{"compound": "a-InGaZnO4 at a low density of 5.53 g/cm³", "system": "10 non-hydroxyl O atoms (those within 4 Å of the defect) at interstitial H (charge -1; as a hydroxyl; nearest metals Ga at 2.4 Å, Ga at 2.5 Å, Zn at 2.5 Å, Zn at 2.7 Å and In at 2.9 Å)", "method": "r²SCAN", "remark": "not checked against measurements; a learned potential made the glass; metals trap two of the electrons, and in HSE06 such forms are almost never as stable as charge +1; includes a lasting rearrangement of the glass; without the cell's charged background, about 0.2 eV higher per unit of positive charge", "mean initial-state ΔEB(O 1s) relative to the same atoms with no defect [eV]": 0.15}
{"compound": "bare AlN(10-10)", "system": "band of the C-H stretch of CH3 bonded to Al and Si (one mode per cell) at the reacting site after the step SiMe3(NMe2) → SiMe3* + NMe2*, 0.9 nm² cell", "method": "rev-vdW-DF2", "remark": "the product may have lower forms", "harmonic normal-mode frequency [cm-1]": 2964}